First-principles data

Compound  Symmetry  System  Method  Remark  Isotropic ¹⁷⁷Hf hyperfine coupling a [MHz]  Axial ¹⁷⁷Hf hyperfine coupling b (A∥ = a + 2b) [MHz]
monoclinic hafnium oxide  P2₁/c, No. 14  C(O)–C(O) complex, charge -1, spin 1/2, on the O site with 4 Hf at a mean 2.20 Å and the O site with 3 Hf at a mean 2.08 Å, about C1 symmetry, nucleus: Hf with 5 O at 2.03 to 2.46 Å and 2 C at 2.12 to 2.17 Å, 2.17 Å from the atom with the most spin  HSE06  hardly checked against measurements for such a metal; the orbital term is left out, and may be large; the isotropic part lacks core polarization  -12.6  -0.46